Simulation summary

Calculations on NbCoTe2 in Cmce, #64 with r²SCAN+rVV10 yield a magnetic moment of 0.0 μB/atom.
Calculations on AgLa2N2I2 in I4/mmm, #139 with r²SCAN+rVV10 yield a volume of 25 Å³/atom.
With DFT-r2SCAN, we obtain for CuFe2Ge in P4/mmm, #123 a formation energy of 0.0 eV/atom.
With optB86b-vdW, we obtain for rhombohedral CsGeBr3 in R3m a magnetic moment of 0.0 μB/atom.
Calculations on NbTiH4 in P4/mmm, #123 with DFT-r2SCAN yield a density of 5.35 g/cm³, an energy above competing phases of 2 meV/atom, a cohesive energy of 3.82 eV/atom and a states at Fermi level of 0.35 per eV per atom.
With a fit to the RPA's screening (on r²SCAN's bands), we obtain for tin(II) bromide iodide in Imma, #74 an inverse range of the screening of 1.07 Å⁻¹.
With DFT-r2SCAN, we obtain for Ti2ZnCaO6 in R3, #146 a density of 4.54 g/cm³, an energy above competing phases of 55 meV/atom and a cohesive energy of 6.00 eV/atom.
With r²SCAN+rVV10, we obtain for Hf4Al3 in P6/mmm a volume of 19 Å³/atom.
With DFT-r2SCAN, we obtain for Li2Cd3SiAs4 in I-42m a density of 5.07 g/cm³, an energy above competing phases of 17 meV/atom and a cohesive energy of 2.67 eV/atom.
Calculations on GaAsH2Cl2 in Pmmn, #59 with r²SCAN+D4 yield a density of 2.84 g/cm³ and an energy above competing phases of 6 meV/atom.
With DFT-r2SCAN, we obtain for Cu6AlSn in Pmm2 a phonon-limited resistivity at 300 K along the best direction of 4.40 μΩ cm, a ratio of the highest to the lowest resistivity by direction of 1.51, a phonon-limited resistivity at 77 K by Ziman's formula in r2SCAN of 0.95 μΩ cm, a rise of the phonon-limited resistivity with temperature at 300 K in r2SCAN of 0.358 % per K, a Drude lifetime of the electrons at 300 K in r2SCAN of 14.3 fs and a plasma energy in r2SCAN of 7.85 eV.
With r²SCAN+rVV10, we obtain for BaPdSb2 in Cmcm a calculated band gap of 0.0 eV.
Calculations on Be3B in Cmcm, #63 with r²SCAN+rVV10 yield a magnetic moment of 0.0 μB/atom.
With r²SCAN+rVV10, we obtain for Al2SrTe4 in I422, #97 a change of the mean refractive index with pressure of 45.61 10⁻³ per GPa, a largest stress-optic coefficient of 25.1 per TPa, a largest acousto-optic figure of merit for longitudinal sound of 81.61 10⁻¹⁵ s³/kg and a largest Brillouin figure n⁷p²/ρv of 1937 10⁻⁹ m² s/kg.
Calculations on Sc3Ru2Ge3 in Cmcm with DFT-PBEsol yield a spin polarisation of the current, negative for the minority spin of 0.0 %.
With DFT-r2SCAN, we obtain for PdNa in R-3m, #166 a volume of 20 Å³/atom.